| compound | symmetry | case | functional | remark | result |
|---|---|---|---|---|---|
| NO₂SrV | No. 46 | - | DFT-HSE06 | - | volume 12.0 Å³/atom |
| CdMgSSe | No. 156 | - | DFT-r2SCAN | without LO-TO splitting | highest zone-center phonon 334 cm-1 |
| CdHg₃STe₃ | No. 160 | - | Stillinger-Weber (force field) | - | lowest optical phonon at the zone centre (negative if imaginary) 54.80 cm⁻¹ |
| BC₂Ga₃Rh₄Y₂ | No. 38 | - | DFT-r2SCAN | - | computed band gap 0.00 eV |
| BiInSe3 | P21/m | - | r²SCAN+D3(BJ)-ATM | - | formation energy -0.55 eV/atom |
| CdCu₂S₂Se₂Sn | No. 5 | - | DFT (LDA) | - | volume 21.7 Å³/atom |
| InGaNSb | Pmn21 | - | N12-SX | - | computed band gap 0.00 eV |
| CN₃TaZr₃ | No. 99 | - | DFT (LDA) | - | computed band gap 0.00 eV |
| AuLiLu₂O₂Te₂ | No. 115 | - | revTPSS | - | electron effective mass 0.76 m_e |
| Ge₃MoSiW | No. 8 | +0.5% uniaxial strain along [100] | DFT-HSE06 | - | density of states within about 0.2 eV of the Fermi level 0.077 states/eV per atom; energy relative to the unstrained cell 0.475 meV/atom; uniaxial stress, positive in tension 2.106 GPa |
| C₂HfNbW | No. 160 | - | SevenNet-0 (machine-learned potential) | - | formation energy -0.49 eV/atom |
| O₄PdSe | No. 15 | - | DFT-r2SCAN | doubtful: it relaxed to a cell whose proportions differ from the given one's by over 8% | formation energy -0.55 eV/atom |
| LiSrAs | P4/nmm | on the lattice of LiSrP | DFT-PBEsol | - | computed smallest direct gap 0.552 eV |
| Nb₂Ni₃Pt₆Sc | No. 12 | - | DFT-PBEsol | - | volume 14.4 Å³/atom |
| LuO₃Sb | No. 160 | - | DFT-PBEsol | - | bulk modulus 76 GPa |
| C₄HfNb₂Ta | No. 156 | - | DFT-HSE06 | - | volume 13.5 Å³/atom |
| I₆Na₂PbSr | No. 146 | - | MACE-MPA-0 (machine-learned potential) | - | volume 43.3 Å³/atom |
| FeMn₂MoO₆ | No. 146 | - | DFT-r2SCAN | doubtful | magnetic moment 1.00 μB/atom |
| Mg4GeSn | R-3m | - | SOGGA11-X | - | computed smallest direct gap 2.147 eV |
| InGaB2N4 | I-42m | - | PET-OMat-S (machine-learned potential) | - | formation energy -0.24 eV/atom |
| Sc2Ga2InN5 | Immm | - | PBE0 | - | volume 10.8 Å³/atom |
| MgPt6Zn | Fm-3m | - | WC | doubtful | density of states within about 0.2 eV of the Fermi level 0.905 states/eV per atom |
| Ga7As6Sb | R3m | - | DFT-r2SCAN | doubtful: the gap is so narrow that the bands may be crossed or inverted | computed smallest direct gap 0.067 eV |
| Bi₂Ge₂Se₃Te₃ | No. 8 | - | r²SCAN+rVV10 | doubtful: it includes the strain energy of another functional's geometry | energy of mixing from GeBiTe3 and GeBiSe3 in the P-31m structure 8.276 meV/atom |